Simulation summary

Co1 Cu2 Ni1 in Cm, No. 8 by SevenNet-l3i5 (machine-learned potential) => formation energy 0.05 eV per atom
Al1 F9 Fe2 in P-3m1, No. 164 by PBE+U => formation energy -3.07 eV per atom
Ga5 In1 N6 in Cm, No. 8, uniaxial strain ε = +3% along [001] by DFT (r2SCAN) => hole conductivity effective mass (directional harmonic mean) 0.427 mₑ, energy relative to the unstrained structure 10.48 meV atom⁻¹, uniaxial normal stress (compression negative) 9.435 GPa
ordered Ta0.5Nb0.5S2 in P-3m1, No. 164 by PBE+D3(BJ) => D(E) averaged from about 0.4 eV below to about 0.4 eV above E_F 0.470 states/eV per atom
Al2 Cu1 Ni1 in R3m, No. 160, lattice parameters set to NiAgAl2 values by DFT (r2SCAN) => average Fermi velocity 5.102 10⁵ m/s
ordered In0.5Ga0.25Al0.25Sb in Pmm2, No. 25 by DFT (PBEsol) => formation energy -0.08 eV per atom
Fe2 Ni8 Pd1 Pt1 in Pm, No. 6, uniaxial strain ε = -1.5% along [001] by EAM (force field) => energy relative to the unstrained structure 0.993 meV atom⁻¹, uniaxial normal stress (compression negative) -1.797 GPa
ordered Rb0.5K0.5Br0.5I0.5 in P4/mmm, No. 123 by DFT (PBE) => theoretical band gap 3.98 eV
N3 Ru2 Ta4 in C2/m, No. 12, +1.5% biaxial strain in (001), no Poisson relaxation by DFT (r2SCAN) => D(E) averaged from about 0.2 eV below to about 0.2 eV above E_F 0.559 states/eV per atom, energy relative to the unstrained structure 10.56 meV atom⁻¹, average of the two in-plane principal stresses (tension taken as positive) 8.878 GPa
Bi1 In2 Pd2 in P3m1, No. 156 by PET-OMat-S (machine-learned potential) => K_0 76 GPa
O4 Ti1 V1 in P-421m, No. 113, uniaxial strain ε = -2% along [001] by DFT (r2SCAN) => net magnetization 0.17 Bohr magnetons per atom
Mo2SSeTe2 in P3m1, +2% biaxial strain in the (0001) plane, other dimensions held by rev-vdW-DF2 => energy relative to the unstrained structure 10.47 meV atom⁻¹, average of the two in-plane principal stresses (tension taken as positive) 3.659 GPa